Calculated properties

Q: What does rev-vdW-DF2 give for the reaction CH3N* → CH3* + N* on Ru(0001) (remark: not checked against measurements)?
A: The reaction energy (each species adsorbed separately) is -0.24 eV.